Simulation summary

Formula  Symmetry  Case  Functional  Remark  Highest zone-center phonon [cm-1]
VP  I41md  on the lattice of WP  HSE06  without LO-TO splitting  372